Simulation summary

Al3PSb2 (space group Pmm2) was studied in PET-OMat-S (machine-learned potential), where its average κ_L at 300 K equals 17.01 W m-1 K-1 and its average lattice thermal conductivity of the isotopically pure crystal at 300 K equals 17.26 W m-1 K-1.

KYSe₂ (space group P3̄m1) was studied in mTASK, where its theoretical minimum direct energy gap equals 4.507 eV.

ordered Sn₀.₅Ge₀.₅ (space group C2/m) was studied in HSE06, where its volume per atom equals 28.7 A^3/atom.

Zr3MoCN3 (space group Amm2) was studied in r2SCAN+SOC, where its density of states N(E) averaged over approximately E_F ± 0.2 eV equals 0.328 states/eV per atom.

InGaBAlP4 (space group Pm) (-3.6% uniaxial strain along [001], other dimensions held) was studied in MACE-MPA-0 (machine-learned potential) (remark: without LO-TO splitting), where its highest optical phonon frequency at Γ equals 537 cm^-1.

Experiment gives In0.5Al0.5N (alloy, wurtzite, P63mc) an optical gap of 2.56 eV (film, sputtered on sapphire, degenerate n-type 10^20-10^21 cm-3, Burstein-Moss shifted). ordered In₀.₅Al₀.₅N (space group P3m1) (P = 5 GPa) was studied in LDA, where its theoretical E_g equals 1.10 eV.

Within vdW-DF-cx, CsNO₃ (space group R32) is found to have a lowest Γ-point phonon frequency excluding acoustic modes (imaginary reported as negative) of -74.45 cm^-1.

ordered Zr₀.₅Ti₀.₅Si (space group Pmc2₁) was studied in LDA, where its theoretical E_g equals 0.00 eV.

In₂NaCl₃ (space group C2/m) was studied in PBEsol, where its largest normal-mode wavenumber at the simulation cell's Brillouin-zone center equals 184.3 cm^-1.

NiRh2 (space group Immm) (on the lattice of IrRh2) was studied in HSE06, where its density of states N(E) averaged over approximately E_F ± 0.2 eV equals 0.602 states/eV per atom, its spin polarization ratio near the Fermi energy equals -59.71 % and its maximum site-projected spin moment equals 1.301 Bohr magnetons.

Within BEEF-vdW, InCu₄Dy (space group F4̄3m) is found to have a volume per atom of 16.6 A^3/atom.

Cd₆Te₅Se (space group Cm) ((010) in-plane biaxial strain of +2.25%) was studied in TPSSh, where its theoretical minimum direct energy gap equals 1.066 eV.

Within WC, AlIrHfMg (space group F4̄3m) is found to have a CBM effective mass of 1.21 m_e.

Within WC, SnNbZr (space group I4/mmm) ((110) in-plane biaxial strain of +1%) is found to have a density of states N(E) averaged over approximately E_F ± 0.2 eV of 0.597 states/eV per atom.

ZnHg₆S₂Se₅ (space group R3m) (sheared by +1.12% between the [0001] and [11̄00] axes) was studied in r2SCAN+rVV10, where its theoretical E_g equals 0.00 eV.

Within r2SCAN, PbLiTeF (space group P4/nmm) (P = 6 GPa) (remark: without LO-TO splitting) is found to have a highest optical phonon frequency at Γ of 424 cm^-1.

Within r2SCAN+D3(BJ), YLuPBiO₈ (space group I4̄m2) is found to have a lowest Γ-point phonon frequency excluding acoustic modes (imaginary reported as negative) of 34.28 cm^-1, an ε_∞ (isotropic average) of 3.945 and a static refractive index n(0) averaged over directions of 1.986.

Within PBEsol, defect chalcopyrite Al₂ZnSe₄ is found to have an E − E(P4̄2m) of -6.60 meV/atom.

ordered Mg₀.₅Cd₀.₂₅Zn₀.₂₅O (space group I4̄2m) ((001) in-plane biaxial strain of +1.6%) was studied in PBEsol, where its volume per atom equals 12.8 A^3/atom.

La3Te2S (space group P-3m1) was studied in r2SCAN, where its ab-plane electron-phonon resistivity at 300 K equals 50.92 uOhm cm, its ρ_ph(300 K) along c equals 38.42 uOhm cm, its electron-phonon coupling constant λ equals 0.453 and its conduction-electron mean free path at 300 K equals 4.315 nm.

CuAuSr₂As₂ (space group P6̄m2) was studied in PBEsol, where its stiffness matrix element C44 equals 33.16 GPa, its ν_H equals 0.256, its longitudinal wave speed c_L in a polycrystal equals 3.998 km/s, its speed of sound (shear waves, polycrystal) equals 2.291 km/s and its Debye temperature derived from elastic moduli equals 266.4 K.

Within LDA, GeAs₂Te₄ (space group R3̄m) (under uniaxial strain of -3.6% in the [11̄00] direction) (remark: without LO-TO splitting) is found to have a highest optical phonon frequency at Γ of 203 cm^-1.

SnSe₂ (space group R3̄m) was studied in LDA (remark: doubtful), where its optical extinction coefficient at a wavelength of 589 nm equals 0.559.

Within HSE06, CdLiKSe₂ (space group I4̄m2) (same cell size and shape as KLiMgSe₂) is found to have a theoretical minimum direct energy gap of 2.390 eV.

Y3ScPt4 (space group P4/mmm) was studied in PBEsol, where its stiffness matrix element C44 equals 44.46 GPa, its ν_H equals 0.351, its longitudinal wave speed c_L in a polycrystal equals 4.017 km/s, its speed of sound (shear waves, polycrystal) equals 1.924 km/s and its Debye temperature derived from elastic moduli equals 238.4 K.

Within HSE06, Zn₂TiSb (space group P4/mmm) is found to have a bulk modulus B of 91 GPa.

Within r2SCAN+D3(BJ)-ATM, Fr2Na3Br2Cl3 (space group Cm) is found to have an ε_∞ (isotropic average) of 2.542 and a static refractive index n(0) averaged over directions of 1.595.

ordered K₀.₅Na₀.₅PbBr₃ (space group R3) (under uniaxial strain of +1.6% in the [11̄00] direction) was studied in BEEF-vdW, where its energy relative to the unstrained structure equals 0.432 meV/atom and its tension-positive uniaxial stress equals 0.194 GPa.

Within HISS, HgCu₂SiSTe₂Se (space group Cm) is found to have a volume per atom of 24.5 A^3/atom.

Within HSE06, PdInSb (space group P4/nmm) is found to have a density of states N(E) averaged over approximately E_F ± 0.2 eV of 0.328 states/eV per atom.

YFe2GeSi (space group I4mm) (-0.75% biaxial strain in the (001) plane) was studied in PBEsol, where its density of states N(E) averaged over approximately E_F ± 0.2 eV equals 0.959 states/eV per atom, its spin polarization ratio near the Fermi energy equals -39.68 %, its maximum site-projected spin moment equals 0.414 Bohr magnetons, its energy relative to the unstrained structure equals 1.050 meV/atom and its average of the two in-plane principal stresses (tension taken as positive) equals -1.046 GPa.

ordered PbSe₀.₈Te₀.₂ (space group R3̄m) ((0001) in-plane biaxial strain of -1%) was studied in SevenNet-0 (machine-learned potential) (remark: without LO-TO splitting), where its highest optical phonon frequency at Γ equals 138 cm^-1.